InGaZnO$_{4}$ (amorphous, low density, 5.53 g/cm³), O atom (bonded to 1 Ga and 2 Zn at 1.86 to 1.95 Å), pristine structure from quench run 5 by r2SCAN with semicore states (remark: such values missed their lab check; a learned potential made the glass) => ¹⁷O quadrupole coupling constant (C_Q) 3.48 MHz